Calculated properties

Within CCSD(T)//ωB97X-D3(BJ), the gas-phase dissociation NiPr2 → (CH3)2CHNC(CH3)2 + H (parent molecule: diisopropylaminyl radical) (remark: not checked against measurements) is found to have a bond dissociation energy D_0 of 1.18 eV. ion-pair production in the gas phase (e + NiOCl → NiCl⁺ + O⁻ + e) was studied in PBE0-D3(BJ)//ωB97X-D3(BJ) (remark: not checked against measurements), where its reaction threshold energy from thermochemistry at 0 K equals 11.19 eV. Within rev-vdW-DF2//r²SCAN+rVV10, SiH2(NEt2)2 adsorbed on α-quartz SiO2(0001) with 9.7 geminal silanols per nm² (non-dissociative adsorption, θ = 0.70 nm⁻²) (remark: the same calculation in r2SCAN+rVV10 missed its lab check) is found to have an energy of adsorption, negative when adsorption is favorable of -0.72 eV. the gas-phase dissociative ionization e⁻ + SiMe2(NEtMe) → SiMe2 + NEtMe⁺ (rearranged) + 2 e⁻ was studied in PBE0-D3(BJ)//ωB97X-D3(BJ) (remark: not checked against measurements), where its reaction threshold energy from thermochemistry at 0 K equals 8.22 eV. Within scalar-relativistic r²SCAN, the isolated neutral Al–W diatomic system (lowest electronic state found, positive when W carries the partial positive charge) is found to have an electric dipole moment at an internuclear distance of 0.25 Å of 1.84 D, an electric dipole moment at an internuclear distance of 0.3 Å of 1.08 D, an electric dipole moment at an internuclear distance of 0.35 Å of 0.71 D, an electric dipole moment at an internuclear distance of 0.4 Å of -0.29 D, an electric dipole moment at an internuclear distance of 0.45 Å of 2.68 D and an electric dipole moment at an internuclear distance of 0.5 Å of 1.31 D. Within r2SCAN, Ni at the (10-12)[1-210] symmetric tilt grain boundary in hcp Ru (substituting on the most open Ru site, one solute atom per 0.69 nm²) (remark: this method missed its lab check) is found to have a solute segregation energy, referenced to a substitutional site in bulk Ru (negative values favour segregation) of 0.09 eV. Within r²SCAN-D4//PBE0-D3(BJ), the gas-phase reaction GaH2(NEtMe) → GaH(NEtMe) + H (remark: not checked against measurements) is found to have a bond dissociation enthalpy (BDE) at 298 K of 330.2 kJ mol⁻¹. Within transition-state theory on ωB97M-V//r²SCAN+rVV10, the reaction O-H* + Hf(NMe2)4 → O-Hf(NMe2)3* + HNMe2 (Hf(NMe2)4 = tetrakis(dimethylamido)hafnium) at a full inhibitor layer of benzenethiol (bound by PhSH + OH* → C6H5S* + H2O; 4.2 per nm²) on amorphous HfO2 with 6.7 OH per nm² (1.19 nm² cell, gas at 10 Pa) (remark: not checked against measurements; a surface atom is drawn up, over an unknown barrier; from a constrained structure, not a true saddle; one patch of a glass that a learned potential made; other bonds change too; with estimated vibrations) is found to have a log10 of the net turnover frequency in s⁻¹ at 150 °C, neglecting competing reactions of -30.4, a log10 of the net turnover frequency in s⁻¹ at 250 °C, neglecting competing reactions of -25.6 and a log10 of the net turnover frequency in s⁻¹ at 350 °C, neglecting competing reactions of -22.3. gaseous TaO(OH)⁺ (doublet, cation of: hydroxooxotantalum) was studied in ωB97X-D3(BJ), where its zero-point vibrational energy equals 0.446 eV. Rh substituting for Ga (RhGa) in hexagonal GaN (most stable geometry for each charge state) was studied in HSE06 (remark: not checked against measurements), where its formation energy relative to the unstrained crystal at -1.5% hydrostatic volume strain, charge +1, Fermi energy at the valence band edge equals 57 meV, its formation energy relative to the unstrained crystal at +1.5% hydrostatic volume strain, charge +1, Fermi energy at the valence band edge equals -55 meV, its change in defect formation energy at -2% biaxial strain in the (001) plane for charge state +1, with the Fermi level at the VBM equals 271 meV, its change in defect formation energy at +2% biaxial strain in the (001) plane for charge state +1, with the Fermi level at the VBM equals -132 meV, its ΔE_form (-1% strain, uniaxial stress ∥ [100], q = +1, E_F at VBM, most stable orientation) equals 46 meV and its ΔE_form (+1% strain, uniaxial stress ∥ [100], q = +1, E_F at VBM, most stable orientation) equals -54 meV. Within PBEsol (partly with r²SCAN force constants) + T-matrix and Boltzmann transport, Al substituting for Si (AlSi) in beta-Si₃N₄ (defects of charge -1 at 1 × 10²⁰ cm⁻³, no scattering by free electrons or holes) (remark: the same calculation in r2SCAN missed its lab check on dopants that give free carriers; the defect's scattering is probably a little low; this method makes the pure crystal's conductivity far too high) is found to have a lattice thermal conductivity perpendicular to the c axis at 300 K of 94.4 W m-1 K-1 and a c-axis lattice thermal conductivity κ_L at 300 K of 202 W m-1 K-1. the fragmentation of gaseous NbOF⁺ to NbF⁺ and a neutral O atom was studied in ωB97M-V//ωB97X-D3(BJ) (remark: not checked against measurements; unsure, as CCSD(T) disagrees), where its ΔE_diss(0 K) equals 6.64 eV. Within r²SCAN-D4//ωB97X-D3(BJ), the gas-phase dissociative electron attachment e⁻ + TaCl(OMe) → TaCl⁻ + OCH3 (remark: not checked against measurements; a ground state's spin is unsure) is found to have a reaction threshold energy from thermochemistry at 0 K of 4.30 eV. Se on S's site in free-standing monolayer 1T-SnS2 was studied in dielectric-dependent range-separated hybrid r²SCAN (remark: the defect holds the carrier little better than the perfect sheet does; a charge is only barely stable; such values missed their lab check), where its ε(+2/0) − E_v equals 0.60 eV, its E_c − ε(+2/0) equals 2.99 eV and its ε(+2/0) − E_vac equals -7.43 eV. antipolar orthorhombic (Pbca) ZrO2 with Ce on 12.5% of the cation sites, with the dopants filling adjacent cation planes in turn, normal to the polar phase's c axis (Zr₂₈Ce₄O₆₄ supercell, zero stress) was studied in r2SCAN (remark: not checked against measurements), where its ΔE relative to the polar Pca2_1 phase equals -5.9 meV per formula unit. Within r2SCAN, B solute at the bcc Mo Σ3 (110) twist boundary (at interstitial sites, 4.75 atoms nm⁻² of solute) is found to have a nearest-neighbour B–Mo spacing (minimum) of 2.09 Å, a boron solute charge by Bader partitioning of -0.99 e and a change in grain boundary normal expansion with respect to the clean boundary of 0.25 Å. Within r²SCAN+rVV10, the reaction MoF6 → MoF5* + F* at a full inhibitor layer of butylphosphonic acid (bound by BuPO3H2 + OH* → PC4H10O3* + H2O; 5.4 per nm²), less one molecule per cell, on amorphous Al₂O₃ with 7.2 OH/nm² (simulation cell cross-section 1.11 nm²) (remark: an unconfirmed saddle; one patch of a glass that a learned potential made; the reference layer relaxed to a lower form; the slab has a lower form) is found to have a TS bond length of the reacting Mo–O pair of 2.57 Å, a TS bond length of the reacting F–Al pair of 2.49 Å, a TS bond length of the reacting Mo–F pair of 1.94 Å and a TS bond length of the reacting O–Al pair of 1.74 Å. Within r²SCAN+rVV10, a surface Si atom (bonded to 3 Si, and to Hf of the adsorbate; 0.2 Å above the adsorbate-free surface's top heavy atom) beside the adsorbed product of the step Si-H* + HfCp(NMe2)3 → Si-Hf(C5H5)(NMe2)2* + HNMe2 on H-terminated Si(100)-(2×1) (one H per dimer atom) (surface concentration Γ = 0.85 nm⁻²) (remark: the product may have lower forms) is found to have a minimum bond distance r_min(Si–Si) of 2.38 Å, a longest Si–Si bond length of 2.43 Å and a Si–Hf bond length to the adsorbate of 2.78 Å. the gas-phase ion-pair formation e⁻ + NCO → CN⁻ + O⁺ + e⁻ (parent molecule: the neutral radical of the isocyanato ligand) was studied in r²SCAN-D4//ωB97X-D3(BJ) (remark: not checked against measurements), where its reaction threshold energy from thermochemistry at 0 K equals 16.12 eV. Within r²SCAN+rVV10, the reaction Si-Si + HF → Si-F + H-Si of one molecule with one Si-Si bond in silicon-rich hydrogenated amorphous silicon nitride (SiN:H) with 13% H (modelled as Si52N56H16) (at one 2.56 Å bond picked for a low transition state, with the attacked Si bonded to 1 H, 2 N and 1 Si, and the leaving Si to 1 N and 3 Si at angles of 89°, 118° and 126° to the bond, in the product) (remark: the glass is a bond-switching model) is found to have an atoms-in-molecules (AIM) charge on the Si undergoing attack of 3.03 e, a Bader charge on the leaving Si atom of 1.46 e, a q_Bader(F of the molecule) of -0.87 e and a QTAIM charge of the transferred H atom of -0.65 e. the gas-phase ion-pair formation e⁻ + GeMe3(OPh) → GeMe3⁺ + OPh⁻ + e⁻ was studied in ωB97M-V//ωB97X-D3(BJ) (remark: not checked against measurements), where its reaction threshold energy from thermochemistry at 0 K equals 7.40 eV. Within HSE06 on r²SCAN+rVV10 geometries, a 4-layer stack of MoS2 in AbA BcB CaC BcB stacking (sites lettered from the bottom, anions in capitals) (remark: not checked against measurements) is found to have a calculated bandgap of 1.5 eV. the gas-phase dissociation TiF(NMe2)⁺ → TiF⁺ + NMe2 was studied in ωB97M-V//ωB97X-D3(BJ) (remark: not checked against measurements; unsure, as CCSD(T) disagrees), where its ΔE_diss(0 K) equals 3.77 eV. An O atom (neighbours In at 2.10 Å (which has 5 O), In at 2.12 Å (6 O), In at 2.12 Å (5 O); 2.23 Å from the defect) at an O vacancy (charge +2; the missing O was bonded to 3 In; nearest metals In at 2.2 Å, In at 2.2 Å, In at 2.7 Å, In at 3.4 Å and In at 3.6 Å) in non-crystalline In–Ga–Zn oxide with [In]:[Ga]:[Zn] = 3:1:1 (smeared by 1 eV, energy axis anchored to the peak position measured for ZnO) was studied in r²SCAN with half a core hole (remark: not checked against measurements; a learned potential made the glass; includes a lasting rearrangement of the glass), where its O K-edge σ_abs at peak 1 of 3 equals 1.38 Mb, its cross section at the 2nd of 3 maxima in the O K-edge NEXAFS equals 0.78 Mb and its O K-edge absorption cross section at the 3rd of 3 peaks equals 0.72 Mb.